non-crystalline In2O3, In atom (with a share of the trapped electrons; neighbours O at 2.07, 2.11 and 2.16 Å; nearest metal In at 2.80 Å; 1.76 Å from the defect) at an O vacancy (charge 0; the missing O was bonded to 4 In; nearest metals In at 1.8 Å, In at 2.0 Å, In at 2.6 Å, In at 3.0 Å and In at 3.7 Å) by LAK ΔSCF on r2SCAN geometries (remark: not checked against measurements; a learned potential made the glass; it may ionize in a larger cell) -> core-electron binding energy shift ΔCEBE of In 3d from the In mean in the defect-free film -0.33 eV
gas-phase dissociative ionization e⁻ + TeH(vinyl) → Te(vinyl)⁺ + H + 2 e⁻ by ωB97M-V//ωB97X-D3(BJ) (remark: not checked against measurements) -> thermochemical threshold E_th(0 K) 10.90 eV
aqueous conversion of [Zr(C3H6NO2)(OH)3(H2O)] (distorted octahedral, singlet, ligand bound by 1 amine N and 1 carboxyl O) to [Zr(C3H6NO2)(OH)3(H2O)2] (pentagonal bipyramidal, singlet, ligand bound by 1 amine N and 1 carboxyl O), balanced by liquid water; ligand, in any protonation state: L-alaninate by PBE0-D3(BJ)/SMD//B3LYP-D4 with no outer waters (remark: not checked against measurements) -> ΔG⦵ at 25 °C 28.7 kJ/mol
free-standing (110) slab of tetragonal (P42/nmc) HfO2 with 2 cation layers, pristine surface, fixed symmetry, indexed using lattice parameters 3.6, 3.6 and 5.2 Å by PBEsol on r2SCAN+rVV10 geometries (remark: not checked against measurements) -> relative energy of the parent bulk polymorph, referenced to bulk monoclinic P21/c 134.8 meV per cation
the gas-phase reaction Sn(SMe)4 → Sn(SMe)3 + SMe by a collision-limit estimate on PBE0-D3(BJ) (remark: not checked against measurements) -> log10 k_∞ (s⁻¹), upper bound, 200 °C -9.6, log10 k_∞ (s⁻¹), upper bound, 300 °C -4.4, log10 k_∞ (s⁻¹), upper bound, 400 °C -0.8
dissociation of an isolated HCOF molecule into HCO and F⁻ upon capture of a free electron by CCSD(T)//ωB97X-D3(BJ) (remark: not checked against measurements) -> thermochemical threshold E_th(0 K) 1.77 eV
Na adatom on free-standing 1H-MoSe2 monolayer with a Mo monovacancy by r2SCAN+rVV10 (remark: this method missed its lab check) -> binding energy at the global-minimum site with respect to the free atom, positive if bound 2.77 eV, transition-state energy for penetration relative to the free atom -1.69 eV, adsorption energy at the most stable site relative to bulk Na, negative if more stable than the bulk -1.64 eV, transition-state energy of through-layer migration, bulk sodium as reference -0.56 eV, energy at the global minimum site vs. adatom on the pristine sheet -1.58 eV, E_TS for penetration vs. adatom on the pristine sheet -0.51 eV
gaseous hfac, name: the neutral radical of the hexafluoroacetylacetonato ligand by PBE0-D3(BJ)//ωB97X-D3(BJ) (remark: not checked against measurements; the ion is at best metastable) -> IE_ad (rearranged cation structure) 10.04 eV
adsorbed H2Se on a fluorinated α-Al2O3 (0001) surface carrying 15.3 bridging F atoms per nm², non-dissociative adsorption, θ = 0.73 nm⁻² by r2SCAN+rVV10 -> adsorbate charge state from Bader charge analysis (net charge, electron gain negative) 0.02 e, adsorbate-induced shift of the vacuum level 0.15 eV
hydroxylated m-ZrO2(001), OH_br density = 7.5 nm⁻² (br = bridging), reaction O-H* + ZrCp(NMe2)3 → O-Zr(C5H5)(NMe2)2* + HNMe2 (first ligand exchange), slab model with a 1.07 nm² lateral cell by transition-state theory on HSE06-D3(BJ)//r2SCAN+rVV10 (remark: r2SCAN+rVV10 missed its lab check on barriers) -> base-10 logarithm of the rate constant (s⁻¹) at 100 °C, with the adsorbed state as the initial state 11.8, base-10 logarithm of the rate constant (s⁻¹) at 200 °C, with the adsorbed state as the initial state 12.0, base-10 logarithm of the rate constant (s⁻¹) at 300 °C, with the adsorbed state as the initial state 12.1, base-10 logarithm of the rate constant (s⁻¹) at 400 °C, with the adsorbed state as the initial state 12.2
Au/Au(111), single adatom at a B-type step by r2SCAN+rVV10 (remark: this method missed its lab check on barriers) -> terrace hopping barrier, upper terrace 0.099 eV, E_d for hopping along the lower side of the step edge 0.380 eV, step-edge crossing barrier for a downward hop, referenced to the adatom at the upper edge 0.310 eV, excess energy of the hop-down transition state over the terrace-hop transition state 0.051 eV, push-out barrier for step descent, from the upper edge 0.304 eV, ESB for descent by exchange (descent transition state relative to terrace transition state) 0.045 eV
gas-phase reaction BHCl2 → BCl + HCl by PBE0-D3(BJ) (remark: the same calculation in ωB97M-V missed its lab check on main-group barriers; the saddle lies below the separated products) -> transition-state enthalpy relative to reactants at 298 K, one step 352.4 kJ/mol, ΔS‡(298 K, 1 bar), single step 17 J/(mol K)
a-GaZnO (Ga:Zn = 1:1), metal with the most spin at an O vacancy (charge +1) by HSE06 on r2SCAN geometries (remark: not checked against measurements; a learned potential made the glass; the isotropic part lacks core polarization; such forms are almost never the stable ones; some sites may ionize in a larger cell) -> isotropic ⁶⁷Zn hyperfine coupling (mean over 9 sites where that is Zn) 364 MHz, isotropic ⁶⁷Zn hyperfine coupling (lowest of 9 sites where that is Zn) 140 MHz, isotropic ⁶⁷Zn hyperfine coupling (highest of 9 sites where that is Zn) 637 MHz, scatter (1σ) of the isotropic ⁶⁷Zn hyperfine coupling (over 9 sites where that is Zn) 135 MHz
gas-phase dissociative electron attachment e⁻ + IrCp(CO)(PF3) → IrCp(CO) + PF3⁻ by r2SCAN-D4//ωB97X-D3(BJ) (remark: not checked against measurements; a ground state's spin is unsure) -> thermochemical threshold E_th(0 K) 3.17 eV
Rh (Fm-3m), Ti migration by the vacancy mechanism, path: the lowest for long-range travel, on Rh's site, paired with a vacancy of Rh by GGA-PBEsol (remark: a rival form or path lies close; this method missed its lab check) -> minimum eigenvalue of ΔP_ij = P_ij(saddle) − ⟨P_ij(ground state)⟩, averaged over orientations, P being the elastic dipole tensor (positive for expansion) 0.2 eV, ΔP_2 (ΔP_1 ≤ ΔP_2 ≤ ΔP_3), principal values of the saddle-point elastic dipole minus the orientation-averaged ground-state dipole, positive = expansive 0.9 eV, largest principal value of the saddle-point elastic dipole tensor relative to the orientationally averaged ground-state dipole tensor (positive for lattice expansion) 12.4 eV
amorphous Si2N2O, one H2O molecule, at one cell's bottleneck, in a ring of 7 Si, 5 N and 2 O atoms, centred 1.89 Å from the nearest atom of the undisturbed glass, closest contact H to O 1.29 Å by transition-state theory on r2SCAN+rVV10 (remark: not checked against measurements; a learned potential made the glass; for the intact gas, which may also react with the glass; uncertain by an order of magnitude or more; a real film may be far more permeable) -> decadic logarithm of the gas permeability coefficient in mol·m⁻¹·s⁻¹·Pa⁻¹ for that cell at infinite dilution and 200 °C -46.7, decadic logarithm of the gas permeability coefficient in mol·m⁻¹·s⁻¹·Pa⁻¹ for that cell at infinite dilution and 400 °C -37.8, decadic logarithm of the gas permeability coefficient in mol·m⁻¹·s⁻¹·Pa⁻¹ for that cell at infinite dilution and 900 °C -28.7
4H-SiC, O_C–O_C, 4H polytype, charge +1, spin 1/2, on the hexagonal site of C and the hexagonal site of C, about C1 symmetry, nucleus: C with 4 Si at 1.87 to 1.89 Å, 1.87 Å from the atom with the most spin by r2SCAN on HSE06 geometries (remark: this charge is never the stable one; in a test radical the isotropic part was over 25% off the all-electron value) -> A_iso(¹³C) 41.4 MHz, dipolar ¹³C hyperfine coupling constant T (A∥ = a_iso + 2T) 5.72 MHz
amorphous SiOCN with 11 at.% H (Si40O40N18C10H14 model), one NH3 molecule, lowest-energy site in one cell, centered 2.4 Å from the nearest atom of the pristine glass, shortest contact H–O 2.04 Å by PBE0-D3(BJ) on r2SCAN+rVV10 geometries (remark: not checked against measurements; the glass is a bond-switching model) -> E(host + dissolved gas) − E(host) − E(free gas) -0.82 eV
amorphous Si3N4 with surface densities of 4.3 NH2 and 4.3 NH per nm², reaction [C2F3O2]* + MoO2Cl2 → Cl* + [C2F3O2]MoO2Cl at a full inhibitor layer of CF3COOH (bound by CF3COOH + NH2* → C2O2F3* + NH3; 3.4 per nm²), 1.16 nm² periodic slab, gas held at 10 Pa by transition-state theory on rev-vdW-DF2//r2SCAN+rVV10 (remark: not checked against measurements; its edge-sharing tetrahedra may be unusually reactive; one patch of a glass that a learned potential made; the slab has a lower form; with estimated vibrations) -> log10 of the surface reaction rate constant relative to the adsorbed state, k in s⁻¹, T = 400 °C -2.1
Ge, C_i, overall spin moment 1 μB when the defect charge is +1, 0 μB when it is 0 by HSE06 + one-dimensional multiphonon theory (remark: the spin is unsure; from an extrapolated curve; such values missed their lab check badly, and real capture can be far faster) -> hole trapping cross-section at room temperature, direct multiphonon mechanism, trap charge 0 before capture 6.3e-15 cm², hole trapping cross-section at 150 K, direct multiphonon mechanism, trap charge 0 before capture 1.2e-14 cm², hole trapping cross-section at 450 K, direct multiphonon mechanism, trap charge 0 before capture 4.3e-15 cm², hole trapping coefficient at room temperature via direct multiphonon emission, trap charge state 0 prior to capture 1.2e-07 cm³/s, activation energy of the hole capture cross section near 300 K for charge state 0 -0.02 eV
atomic Cl adsorbed on Al-terminated θ-CuAl2(001) precovered with 6.8 CH3 per nm², 1.46 nm² cell by rev-vdW-DF2 (remark: this method missed its lab check on clean surfaces; the surface itself rearranges) -> E_ads (negative if bound) -3.50 eV, shift in adsorption energy vs. the clean surface (positive if weaker) 0.40 eV
perovskite phase of SrZrO3, (001)-oriented film under -3% biaxial strain, space group P21/m, pseudocubic axes with a ≤ b, single domain, 0 K, constant strain by LDA (remark: not checked against measurements) -> smallest principal component of the static permittivity tensor 23.5, middle principal value of the diagonalised static permittivity tensor 28.5, largest eigenvalue of the static dielectric tensor 50.3
gaseous InF(OH)2, name: fluorodihydroxoindium by binary-encounter-Bethe (BEB) theory on Hartree-Fock orbitals with an ωB97M-V threshold (remark: not checked against measurements) -> 12 eV total electron ionisation (EI) cross-section 0.0100 Å², 15 eV total electron ionisation (EI) cross-section 0.332 Å², 20 eV total electron ionisation (EI) cross-section 1.59 Å², 30 eV total electron ionisation (EI) cross-section 3.86 Å², 50 eV total electron ionisation (EI) cross-section 6.46 Å², 70 eV total electron ionisation (EI) cross-section 7.52 Å²
second transition state in the aqueous cleavage of the Si-O bond of Si(OSiH3)3-OH (a cluster model of SiO2) by acid hydrolysis with H3O⁺, 3 further explicit waters, etchant at 1 mol/L, associative path; at this point: Si-O breaks by ωB97M-V/SMD//B3LYP-D4 -> Wiberg bond index (WBI) for the Si-O bond to the departing group 0.22, IAO atomic charge at the Si centre 1.92 e, IAO atomic charge on the departing O atom -0.72 e
gas-phase dissociative ionization e⁻ + TaCl4(OMe) → TaCl3(OMe)⁺ + Cl + 2 e⁻ by ωB97M-V//ωB97X-D3(BJ) (remark: not checked against measurements) -> thermochemical threshold E_th(0 K) 10.32 eV
cubic NbC (No. 225), 1/2[1-10](110) slip by LDA on r2SCAN geometries (remark: not checked against measurements) -> unstable stacking energy, atoms relaxed only perpendicular to the fault plane 1772 mJ/m²
AlN(0001) with 0.75 ML NH2 and 0.25 ML NH3 on the top-layer Al sites, etch step *Al + *NH2 + HCl(g) → *Al-Cl + NH3(g) (HCl turning NH2 into NH3), simulation box with 1.00 nm² in-plane area by r2SCAN+rVV10 (remark: one edge is a state of the slab's back; the polar slab has an unscreened field) -> position of the slab's highest filled level prior to reaction, with the vacuum level set to zero -5.24 eV, slab conduction band minimum (CBM) including surface states, relative to vacuum, before reaction -2.39 eV
gas-phase ion-pair formation e⁻ + AlMe2(OCH2CF3) → AlMe(OCH2CF3)⁺ (rearranged) + CH3⁻ + e⁻ by B2GP-PLYP-D3(BJ)//ωB97X-D3(BJ) (remark: not checked against measurements) -> thermochemical threshold E_th(0 K) 9.59 eV
surface reaction MoO2Br2_ads → MoO2Br_ads + Br_ads on Mo(110) with 5.3 × 10¹⁴ cm⁻² of preadsorbed Br, slab area 1.12 × 10⁻¹⁴ cm² per cell by harmonic transition-state theory on RPBE//rev-vdW-DF2 (remark: the layer rearranges into a higher form than its reference, and a lower one may exist; the barrier may be too high, as the path starts above the reactants' lowest state; may be too fast, as any rise to the separated fragments isn't counted) -> decadic logarithm of the forward rate coefficient in s⁻¹ at 200 °C 9.9, decadic logarithm of the forward rate coefficient in s⁻¹ at 300 °C 10.4, decadic logarithm of the forward rate coefficient in s⁻¹ at 400 °C 10.7
amorphous InGaZnO4, Zn atom (neighbours O at 1.99, 2.08, 2.14 and 2.21 Å; H at 1.72 Å; nearest metal In at 3.05 Å; 1.72 Å from the defect) at an O vacancy holding one H (charge -1; as H on metal; the missing O was bonded to 2 Ga and 1 Zn; nearest metals Ga at 1.9 Å, Zn at 2.1 Å, Ga at 2.7 Å, Ga at 3.1 Å and Zn at 3.4 Å) by r2SCAN ΔSCF (remark: not checked against measurements; a learned potential made the glass; it may ionize in a larger cell; metals trap two of the electrons, and in HSE06 such forms are almost never as stable as charge +1; without the cell's charged background, about 0.2 eV higher per unit of positive charge) -> core-electron binding energy shift ΔCEBE of Zn 2p from the Zn mean in the defect-free film 0.12 eV
perovskite CaTiO3 with 6 Ca replaced by La and 6 Ti by Al in a supercell of 8 formula units, one quasi-random cell, stress-free, space group Amm2, pseudocubic axes a ≤ b ≤ c by LDA (remark: the same calculation in PBEsol on the r2SCAN+rVV10 structure missed its lab check) -> optical relative permittivity parallel to a 5.00, ε_∞ along b 4.96, clamped-ion dielectric constant in the c direction 4.96
gaseous SBr by PBE0-D3(BJ) -> interatomic distance between the central sulfur atom and the bromine atom of the ligand 2.119 Å, intrinsic atomic orbital (IAO) charge of the central S atom -0.05 e, Bader charge of the central S atom 0.03 e